{"compound": "AlBr₂Cl/D0_23-ZrAl₃(110) (Al-terminated)", "method": "r2SCAN+rVV10//rev-vdW-DF2", "remark": "the same calculation in rev-vdW-DF2 missed its lab check on binding energies", "harmonic free energy of adsorption at 10 Pa (200 °C) [eV]": -1.06, "harmonic free energy of adsorption at 10 Pa (300 °C) [eV]": -0.80, "harmonic free energy of adsorption at 10 Pa (400 °C) [eV]": -0.54}
{"compound": "β-Si₃N₄(0001) with NH₂ and NH coverages of 6.0 and 6.0 nm⁻²", "system": "etch step (*N)2(*NH)SiBr + HF(g) → (*N)2(*NH)SiF + HBr(g) (HF replacing Br), 1.50 nm² cell", "method": "transition-state theory on rev-vdW-DF2//r2SCAN+rVV10", "remark": "r2SCAN+rVV10 missed its lab check on barriers", "log10 of the rate constant of crossing the barrier in s⁻¹ (from the adsorbed state, 25 °C)": -11.8, "log10 of the rate constant of crossing the barrier in s⁻¹ (from the adsorbed state, 250 °C)": -0.9, "log10 of the rate constant of crossing the barrier in s⁻¹ (from the adsorbed state, 600 °C)": 4.9}